Crystal; Space group; Functional; Remark; Result; experimental value
Sc2Ag2Zn15; R-3m; r2SCAN; -; "mean Bader charge (Sc) 1.55 e; mean Bader charge (Ag) -0.41 e; mean Bader charge (Zn) -0.15 e"; -
BiPd2O4; P-1; HSE06 + SOC; -; "hole mass in the heaviest direction 19 m_e; hole density of states mass 4.2 m_e; effective density of valence states at 300 K 2.2e+20 per cm³"; -
CoPdAs; P4/nmm; r2SCAN; -; "electrons per atom (filled shells, Co 3d) 8.0; band centre from the Fermi level (filled shells, Co 3d) -1.99 eV; electrons per atom (filled shells, Pd 4d) 9.2; band centre from the Fermi level (filled shells, Pd 4d) -3.32 eV; electrons per atom (filled shells, As 4s) 1.6; band centre from the Fermi level (filled shells, As 4s) -12.65 eV"; -
EuSi6; Cmcm; r2SCAN; -; "elastic constant (C11) 146 GPa; elastic constant (C12) 90.3 GPa; elastic constant (C13) 54.3 GPa; elastic constant (C22) 148 GPa; elastic constant (C23) 29.0 GPa; elastic constant (C33) 131 GPa"; -
Ba5Ga4Te4S7; Imm2; r²SCAN+rVV10; -; mean electron effective mass 0.28 electron masses; -
α-vanadium(V) oxide; -; r²SCAN+rVV10; -; "shear modulus 39.7 GPa; Young's modulus 102 GPa; Poisson ratio 0.28; density 3.50 g/cm³; hydrostatic bulk modulus 47.4 GPa; universal anisotropy index 3.0"; density = 3.4 g/cm³ (α), bulk modulus = 50 GPa
Y2Pt9Ge; P4/mmm; r2SCAN; -; "permittivity at 633 nm (ε1) 10; permittivity at 633 nm (ε2) 27"; -
Ba3Mn2TiO9; P63/mmc; r²SCAN+U shifted to the HSE06 gap; -; "refractive index at 589 nm (across c) 2.39; refractive index at 589 nm (along c) 2.48"; -
Mg30CrVO32; P4/mmm; r²SCAN+U; -; formation energy -2.97 eV per atom; -
CaFeB; P4/nmm; r²SCAN+rVV10; -; "mean Bader charge (Fe) 0.05 e; mean Bader charge (B) -1.00 e"; -
KLiLaTe4; P4/nmm; r²SCAN+rVV10; -; "plasma frequency 4.55 eV; rms Fermi velocity 9.27 ×10⁵ m/s; resistivity times mean free path 27.6 ×10⁻¹⁶ Ω m²; lowest plasma frequency 0.10 eV; highest plasma frequency 5.57 eV; resistivity times mean free path along best axis 18.4 ×10⁻¹⁶ Ω m²"; -
Ti3Se4; P63/m; r2SCAN; metallic, and in good metals electrons carry most of the heat; "electronic thermal conductivity by Wiedemann Franz at 300 K (PBEsol) 12 W/(m K); bulk over shear modulus 1.37; longitudinal sound speed 4.72 km/s; transverse sound speed 2.87 km/s; mean sound speed 3.17 km/s; Debye temperature 338 K; minimum lattice thermal conductivity 0.75 W/(m K)"; -
Li6UTi2N6; P-31m; r2SCAN; -; largest spin moment within a sphere 0.86 μB; -
Pt2AlCrO8; Immm; r2SCAN; -; mean spins with what they induce (Cr) 1.23 μB; -
Ni2PdSi4; R-3m; r2SCAN; -; "colour CIELAB (L*) 74; colour CIELAB (a*) 3; colour CIELAB (b*) 2; colour CIELAB (C*) 3"; -
Zr5NbC6; C2/m; r2SCAN; -; "colour CIELAB (L*) 70; colour CIELAB (a*) 1; colour CIELAB (b*) 0.00; colour CIELAB (C*) 1"; -